Calculated properties

Q: What does r²SCAN+rVV10 give for InSnSb [Cm]?
A: The average Bader charge of In is 0.29 e, the average Bader charge of Sn is 0.11 e and the average Bader charge of Sb is -0.40 e.

Task: estimate the r²SCAN result for tetragonal HfPdPtAu [I$\bar{4}$m2].
Answer: average Bader charge of Hf 1.92 e, average Bader charge of Pd -0.41 e, average Bader charge of Pt -0.88 e and average Bader charge of Au -0.64 e

Task: estimate the r²SCAN+rVV10 result for rhombohedral Ca$_2$IrGa [R3m].
Answer: average Bader charge of Ca 1.13 e, average Bader charge of Ir -2.19 e and average Bader charge of Ga -0.08 e

Q: What does r²SCAN give for monoclinic Ba$_2$InGa$_2$ [C2/c]?
A: The average Bader charge of Ba is 1.15 e, the average Bader charge of In is -0.61 e and the average Bader charge of Ga is -0.84 e.

Q: What does r²SCAN+rVV10 give for triclinic C$_9$H$_{18}$N$_2$O$_3$S [P$\bar{1}$]?
A: The average Bader charge of C is 0.25 e, the average Bader charge of H is 0.07 e, the average Bader charge of O is -1.43 e, the average Bader charge of N is -1.34 e and the average Bader charge of S is 3.39 e.

Task: estimate the r²SCAN result for orthorhombic BaInSn [Imm2].
Answer: average Bader charge of Ba 1.23 e, average Bader charge of In -0.25 e and average Bader charge of Sn -0.97 e

Task: estimate the r²SCAN result for orthorhombic BaLa$_3$Al$_2$ [Pmc2$_1$].
Answer: average Bader charge of Ba 0.79 e, average Bader charge of La 0.88 e and average Bader charge of Al -1.71 e

Task: estimate the r²SCAN result for Tb3Ni13B2 [P6/mmm].
Answer: average Bader charge of Tb 1.59 e, average Bader charge of Ni -0.32 e and average Bader charge of B -0.33 e

Task: estimate the r²SCAN result for orthorhombic TaVNi [Imma].
Answer: average Bader charge of Ta 0.58 e, average Bader charge of V 0.42 e and average Bader charge of Ni -1.00 e

Task: estimate the r²SCAN+U+rVV10 result for monoclinic CsAgMn$_2$Cl$_6$ [C2/c].
Answer: average Bader charge of Cs 0.88 e, average Bader charge of Ag 0.62 e, average Bader charge of Mn 1.44 e and average Bader charge of Cl -0.73 e

Task: estimate the r²SCAN result for tetragonal Rh$_5$Zn$_2$GeB$_2$ [P4/mbm].
Answer: average Bader charge of Rh -0.38 e, average Bader charge of Zn 0.68 e, average Bader charge of Ge 0.38 e and average Bader charge of B 0.08 e

Task: estimate the r²SCAN result for hexagonal Mg$_3$Ru$_2$CuSn$_3$ [P$\bar{6}$2m].
Answer: average Bader charge of Mg 1.57 e, average Bader charge of Ru -1.21 e, average Bader charge of Cu -1.55 e and average Bader charge of Sn -0.25 e

Q: What does r²SCAN give for monoclinic Ba$_2$PdPtAu$_6$ [C2/m]?
A: The average Bader charge of Ba is 1.45 e, the average Bader charge of Pd is -0.21 e, the average Bader charge of Pt is -0.44 e and the average Bader charge of Au is -0.37 e.

Q: What does r²SCAN give for Au5Ga2Sn2 [C2/m]?
A: The average Bader charge of Au is -0.58 e, the average Bader charge of Ga is 0.73 e and the average Bader charge of Sn is 0.73 e.

Q: What does r²SCAN give for monoclinic Ba$_2$SrWO$_6$ [C2/m]?
A: The average Bader charge of Ba is 1.60 e, the average Bader charge of Sr is 1.59 e, the average Bader charge of W is 3.14 e and the average Bader charge of O is -1.32 e.

Task: estimate the r²SCAN result for hexagonal SrCuSn [P$\bar{6}$m2].
Answer: average Bader charge of Sr 1.39 e, average Bader charge of Cu -0.52 e and average Bader charge of Sn -0.87 e

Q: What does r²SCAN give for orthorhombic Ni$_5$Cu [Amm2]?
A: The average Bader charge of Ni is -0.01 e and the average Bader charge of Cu is 0.03 e.

Task: estimate the r²SCAN result for hexagonal URuSb [P$\bar{6}$2m].
Answer: average Bader charge of U 1.38 e, average Bader charge of Ru -1.01 e and average Bader charge of Sb -0.37 e

Q: What does r²SCAN give for EuFe4P12 [Im-3]?
A: The average Bader charge of Eu is 1.45 e, the average Bader charge of Fe is 0.32 e and the average Bader charge of P is -0.23 e.

Q: What does r²SCAN give for monoclinic Ba$_{12}$Au$_5$O$_2$ [C2/m]?
A: The average Bader charge of Ba is 1.00 e, the average Bader charge of Au is -1.80 e and the average Bader charge of O is -1.48 e.

Q: What does r²SCAN give for orthorhombic Mn$_2$AlSi [Pmmm]?
A: The average Bader charge of Mn is -0.06 e, the average Bader charge of Al is 1.03 e and the average Bader charge of Si is -0.92 e.

Q: What does r²SCAN give for monoclinic InGa$_8$Al$_2$ [C2/m]?
A: The average Bader charge of In is 0.14 e, the average Bader charge of Ga is -0.25 e and the average Bader charge of Al is 0.93 e.

Task: estimate the r²SCAN result for hexagonal Hf$_6$CoSn$_2$ [P$\bar{6}$2m].
Answer: average Bader charge of Hf 0.93 e, average Bader charge of Co -2.24 e and average Bader charge of Sn -1.66 e

Q: What does r²SCAN+rVV10 give for monoclinic C$_{14}$H$_{15}$N$_5$O$_6$ [Pc]?
A: The average Bader charge of C is 0.49 e, the average Bader charge of H is 0.20 e, the average Bader charge of O is -0.98 e and the average Bader charge of N is -0.79 e.

Task: estimate the r²SCAN+rVV10 result for monoclinic K$_2$CaThS$_4$ [P2/m].
Answer: average Bader charge of K 0.81 e, average Bader charge of Ca 1.53 e, average Bader charge of Th 2.37 e and average Bader charge of S -1.38 e

Q: What does r²SCAN+U give for Sr2Cu2CoAlO7 [Ima2]?
A: The average Bader charge of Sr is 1.61 e, the average Bader charge of Cu is 1.11 e, the average Bader charge of Co is 1.55 e, the average Bader charge of Al is 2.56 e and the average Bader charge of O is -1.37 e.

Q: What does r²SCAN+rVV10 give for triclinic C$_9$H$_5$ClN$_2$O$_2$ [P$\bar{1}$]?
A: The average Bader charge of C is 0.50 e, the average Bader charge of H is 0.11 e, the average Bader charge of O is -1.14 e, the average Bader charge of N is -1.27 e and the average Bader charge of Cl is -0.24 e.

Q: What does r²SCAN give for Pb2WO5 [C2/m]?
A: The average Bader charge of Pb is 1.43 e, the average Bader charge of W is 2.90 e and the average Bader charge of O is -1.15 e.

Task: estimate the r²SCAN result for monoclinic HfNiZn$_{11}$ [C2/m].
Answer: average Bader charge of Hf 1.51 e, average Bader charge of Ni -0.46 e and average Bader charge of Zn -0.10 e

Task: estimate the r²SCAN result for tetragonal CsRbCl$_2$F$_8$ [I$\bar{4}$].
Answer: average Bader charge of Cs 0.95 e, average Bader charge of Rb 0.93 e, average Bader charge of Cl 1.23 e and average Bader charge of F -0.54 e

Task: estimate the r²SCAN+rVV10 result for triclinic C$_8$H$_{24}$AsGaSi$_2$ [P$\bar{1}$].
Answer: average Bader charge of Ga 1.12 e, average Bader charge of Si 2.71 e, average Bader charge of C -0.70 e, average Bader charge of As -1.37 e and average Bader charge of H 0.02 e

Task: estimate the r²SCAN+rVV10 result for hexagonal TaWSe$_4$ [P$\bar{6}$m2].
Answer: average Bader charge of Ta 1.61 e, average Bader charge of W 1.20 e and average Bader charge of Se -0.70 e